Within r²SCAN, PbTeO$_{3}$ [No. 76] is found to have an ordinary index of refraction n$_{o}$ (E ⊥ c) of 2.236 and a refractive index n$_{c}$ (E ∥ c) of 2.194. In experiments on PbTeO3 (plumbotellurite, α, orthorhombic), the refractive index is 2.23 (at 589 nm).